rev-vdW-DF2//r²SCAN+rVV10 predicts that the reaction I(g) → I(surface) on initially bare Ru(10-10), after adsorbing 13.1 I per nm² (0.92 nm² cell) (remark: r2SCAN+rVV10 missed its lab check; a rebuilt layer, which a real surface needn't reach; its electronic state is in doubt; r2SCAN+rVV10's magnetism here may be an artefact) has an integral reaction energy at this coverage, averaged from zero coverage of -2.33 eV.
RPBE//r²SCAN+rVV10 gives the reaction 1/2 N2(g) → N(surface) on initially bare Ir(100), after adsorbing 10.2 N per nm² (1.18 nm² cell) (remark: r2SCAN+rVV10 missed its lab check; a rebuilt layer, which a real surface needn't reach) an integral reaction energy at this coverage, averaged from zero coverage of 0.53 eV and a mean energy change of the reaction on going from 6.8 nm⁻² to this coverage of 1.22 eV.
r²SCAN+rVV10 predicts that the reaction H(surface) + HCl(g) → Cl(surface) + H2(g) on Ge(110) with one H on every top Ge atom after H→Cl exchange of 8.8 per nm² (1.36 nm² supercell) (remark: this method missed its lab check on metals) has an integral reaction energy at this coverage, averaged from zero coverage of -0.49 eV and a mean energy change of the reaction on going from 6.6 nm⁻² to this coverage of -0.21 eV.
r²SCAN+rVV10 predicts that the reaction I(g) → I(surface) on initially bare TiN(100), after adsorbing 5.6 I per nm² (0.71 nm² cell) (remark: not checked against measurements) has an integral reaction energy at this coverage, averaged from zero coverage of -2.87 eV.
r²SCAN+rVV10 predicts that the reaction HCl(g) → HCl(surface, split or whole) on initially bare rutile GeO2(110), after adsorbing 8.4 HCl per nm² (1.07 nm² cell) (remark: not checked against measurements; sensitive to the slab's thickness) has an integral reaction energy at this coverage, averaged from zero coverage of -0.96 eV and a mean energy change of the reaction on going from 5.6 nm⁻² to this coverage of -0.38 eV.
RPBE//r²SCAN+rVV10 predicts that the reaction I(g) → I(surface) on I/Rh(100) with 13.9 I atoms nm⁻² adsorbed on the originally clean surface (1.15 nm² supercell) (remark: r2SCAN+rVV10 missed its lab check; a rebuilt layer, which a real surface needn't reach; r2SCAN+rVV10's magnetism here may be an artefact) has an integral reaction energy at this coverage, averaged from zero coverage of -1.64 eV.
rev-vdW-DF2//r²SCAN+rVV10 gives the reaction Br(g) → Br(surface) on Br adsorbed on clean InP(110), coverage 12.2 nm⁻² (1.47 nm² supercell) (remark: r2SCAN+rVV10 missed its lab check on metals; a rebuilt layer, which a real surface needn't reach) an integral reaction energy at this coverage, averaged from zero coverage of -2.52 eV.
RPBE//r²SCAN+rVV10 predicts that the reaction F(g) → F(surface) on Si(111), with one F on each top Si atom, after adsorbing 5.2 F per nm² (1.15 nm² cell) (remark: r2SCAN+rVV10 missed its lab check on metals; a rebuilt layer, which a real surface needn't reach) has an integral reaction energy at this coverage, averaged from zero coverage of -4.41 eV.
r²SCAN+rVV10 predicts that the reaction F(g) → F(surface) on TiSi₂(C54)(001), rearranged from the bare surface, at 5.1 adsorbed F per nm² (1.57 nm² supercell) (remark: not checked against measurements; a rebuilt layer, which a real surface needn't reach) has an integral reaction energy at this coverage, averaged from zero coverage of -5.46 eV.
rev-vdW-DF2//r²SCAN+rVV10 predicts that the reaction NH2(surface) + HF(g) → F(surface) + NH3(g) on restructured low-cristobalite SiO₂(101) carrying NH₂, after exchanging 3.7 NH₂ nm⁻² for F (1.63 nm² supercell) (remark: not checked against measurements; the surface is metastable, as it has a lower form) has an integral reaction energy at this coverage, averaged from zero coverage of -0.75 eV and a mean energy change of the reaction on going from 2.5 nm⁻² to this coverage of -0.73 eV.
rev-vdW-DF2//r²SCAN+rVV10 gives the reaction H(surface) + 1/2 Br2(g) → Br(surface) + 1/2 H2(g) on H-terminated 4H-SiC(0001) (one H per top Si) with 3.1 H per nm² replaced by Br (0.98 nm² supercell) (remark: r2SCAN+rVV10 missed its lab check on metals; on the hexagonally stacked one of this polytype's two terraces) an integral reaction energy at this coverage, averaged from zero coverage of -1.35 eV.